1. MnP-type palladium monosilicide (No. 62), relaxed using the r2SCAN functional, b the shortest axis and c the longest: DFT-PBEsol areal ballistic conductance for transport normal to the (001) plane 0.460 ×10¹⁵ S/m², areal ballistic conductance for transport normal to the (100) plane 0.601 ×10¹⁵ S/m², areal ballistic conductance for transport normal to the (010) plane 0.497 ×10¹⁵ S/m², areal ballistic conductance for transport normal to the (110) plane 0.544 ×10¹⁵ S/m², areal ballistic conductance for transport normal to the (101) plane 0.574 ×10¹⁵ S/m², areal ballistic conductance for transport normal to the (011) plane 0.501 ×10¹⁵ S/m²
2. Nb3B4 (No. 71), r2SCAN-optimized geometry with lattice parameters a < b < c: DFT-HSE06 areal ballistic conductance for transport normal to the (111) plane 0.720 ×10¹⁵ S/m²
3. BaZn2Sn2 (P4/nmm), r2SCAN structure: r²SCAN with spin–orbit coupling areal ballistic conductance for transport normal to the (001) plane 0.0949 ×10¹⁵ S/m², areal ballistic conductance for transport normal to the (100) plane 0.392 ×10¹⁵ S/m², areal ballistic conductance for transport normal to the (110) plane 0.354 ×10¹⁵ S/m², areal ballistic conductance for transport normal to the (101) plane 0.365 ×10¹⁵ S/m², areal ballistic conductance for transport normal to the (111) plane 0.341 ×10¹⁵ S/m²
4. K6ZnBi5 (Pmmn), r2SCAN structure, axes a < c < b: DFT-r2SCAN (remark: without dispersion, so weakly bound layers or chains may lie too far apart; its Fermi surface is small, so slight doping could change this greatly) areal ballistic conductance for transport normal to the (001) plane 0.00454 ×10¹⁵ S/m², areal ballistic conductance for transport normal to the (100) plane 0.0948 ×10¹⁵ S/m², areal ballistic conductance for transport normal to the (010) plane 0.00733 ×10¹⁵ S/m², areal ballistic conductance for transport normal to the (110) plane 0.0892 ×10¹⁵ S/m², areal ballistic conductance for transport normal to the (101) plane 0.0855 ×10¹⁵ S/m², areal ballistic conductance for transport normal to the (011) plane 0.00626 ×10¹⁵ S/m²
5. B2 ruthenium monosilicide, cell and coordinates from the r²SCAN meta-GGA: r²SCAN with spin–orbit coupling areal ballistic conductance for transport normal to the (001) plane 0.418 ×10¹⁵ S/m², areal ballistic conductance for transport normal to the (110) plane 0.409 ×10¹⁵ S/m², areal ballistic conductance for transport normal to the (111) plane 0.413 ×10¹⁵ S/m²
6. fcc potassium, cell and coordinates from the r²SCAN meta-GGA: DFT-PBEsol areal ballistic conductance for transport normal to the (001) plane 0.326 ×10¹⁵ S/m², areal ballistic conductance for transport normal to the (110) plane 0.327 ×10¹⁵ S/m², areal ballistic conductance for transport normal to the (111) plane 0.326 ×10¹⁵ S/m²
7. LuNiGa (No. 62), relaxed using the r2SCAN functional, b the shortest axis and c the longest: DFT-r2SCAN areal ballistic conductance for transport normal to the (001) plane 0.370 ×10¹⁵ S/m², areal ballistic conductance for transport normal to the (100) plane 0.523 ×10¹⁵ S/m², areal ballistic conductance for transport normal to the (010) plane 0.593 ×10¹⁵ S/m², areal ballistic conductance for transport normal to the (110) plane 0.596 ×10¹⁵ S/m², areal ballistic conductance for transport normal to the (101) plane 0.485 ×10¹⁵ S/m², areal ballistic conductance for transport normal to the (011) plane 0.548 ×10¹⁵ S/m²
8. PtGe2 (platinum digermanide) (No. 58), relaxed using the r2SCAN functional, c the shortest axis and b the longest: DFT-HSE06 areal ballistic conductance for transport normal to the (111) plane 0.427 ×10¹⁵ S/m²
9. YAl2Ge2 (No. 164), cell and coordinates from the r²SCAN meta-GGA: DFT-r2SCAN areal ballistic conductance for transport normal to the (0001) plane 0.145 ×10¹⁵ S/m², areal ballistic conductance for transport normal to the (10-10) plane 0.506 ×10¹⁵ S/m², areal ballistic conductance for transport normal to the (11-20) plane 0.513 ×10¹⁵ S/m², areal ballistic conductance for transport normal to the (10-11) plane 0.453 ×10¹⁵ S/m²
10. TaReSi (Ima2), r2SCAN structure, axes c < a < b: r²SCAN with spin–orbit coupling areal ballistic conductance for transport normal to the (001) plane 0.131 ×10¹⁵ S/m², areal ballistic conductance for transport normal to the (100) plane 0.171 ×10¹⁵ S/m², areal ballistic conductance for transport normal to the (010) plane 0.167 ×10¹⁵ S/m², areal ballistic conductance for transport normal to the (110) plane 0.173 ×10¹⁵ S/m², areal ballistic conductance for transport normal to the (101) plane 0.167 ×10¹⁵ S/m², areal ballistic conductance for transport normal to the (011) plane 0.152 ×10¹⁵ S/m²
11. CaPdCd2 (No. 62), relaxed using the r2SCAN functional, c the shortest axis and b the longest: DFT-r2SCAN areal ballistic conductance for transport normal to the (001) plane 0.419 ×10¹⁵ S/m², areal ballistic conductance for transport normal to the (100) plane 0.445 ×10¹⁵ S/m², areal ballistic conductance for transport normal to the (010) plane 0.512 ×10¹⁵ S/m², areal ballistic conductance for transport normal to the (110) plane 0.489 ×10¹⁵ S/m², areal ballistic conductance for transport normal to the (101) plane 0.431 ×10¹⁵ S/m², areal ballistic conductance for transport normal to the (011) plane 0.442 ×10¹⁵ S/m²
12. B2 TiOs (No. 221), cell and coordinates from the r²SCAN meta-GGA: DFT-PBEsol areal ballistic conductance for transport normal to the (001) plane 0.391 ×10¹⁵ S/m², areal ballistic conductance for transport normal to the (110) plane 0.394 ×10¹⁵ S/m², areal ballistic conductance for transport normal to the (111) plane 0.397 ×10¹⁵ S/m²
13. MoCo2B4 (Immm), r2SCAN structure, axes a < b < c: DFT-PBEsol areal ballistic conductance for transport normal to the (001) plane 0.398 ×10¹⁵ S/m², areal ballistic conductance for transport normal to the (100) plane 0.522 ×10¹⁵ S/m², areal ballistic conductance for transport normal to the (010) plane 0.592 ×10¹⁵ S/m², areal ballistic conductance for transport normal to the (110) plane 0.574 ×10¹⁵ S/m², areal ballistic conductance for transport normal to the (101) plane 0.519 ×10¹⁵ S/m², areal ballistic conductance for transport normal to the (011) plane 0.582 ×10¹⁵ S/m²
14. LuCuSn (No. 194), cell and coordinates from the r²SCAN meta-GGA: DFT-r2SCAN areal ballistic conductance for transport normal to the (0001) plane 0.223 ×10¹⁵ S/m², areal ballistic conductance for transport normal to the (10-10) plane 0.339 ×10¹⁵ S/m², areal ballistic conductance for transport normal to the (11-20) plane 0.348 ×10¹⁵ S/m², areal ballistic conductance for transport normal to the (10-11) plane 0.334 ×10¹⁵ S/m²
15. LuNi4P2 (No. 136), cell and coordinates from the r²SCAN meta-GGA: r²SCAN with spin–orbit coupling areal ballistic conductance for transport normal to the (001) plane 0.516 ×10¹⁵ S/m², areal ballistic conductance for transport normal to the (100) plane 0.370 ×10¹⁵ S/m², areal ballistic conductance for transport normal to the (110) plane 0.388 ×10¹⁵ S/m², areal ballistic conductance for transport normal to the (101) plane 0.497 ×10¹⁵ S/m², areal ballistic conductance for transport normal to the (111) plane 0.480 ×10¹⁵ S/m²
16. CaSi2 (I41/amd), r2SCAN structure: DFT-r2SCAN areal ballistic conductance for transport normal to the (001) plane 0.255 ×10¹⁵ S/m², areal ballistic conductance for transport normal to the (100) plane 0.358 ×10¹⁵ S/m², areal ballistic conductance for transport normal to the (110) plane 0.395 ×10¹⁵ S/m², areal ballistic conductance for transport normal to the (101) plane 0.352 ×10¹⁵ S/m², areal ballistic conductance for transport normal to the (111) plane 0.392 ×10¹⁵ S/m²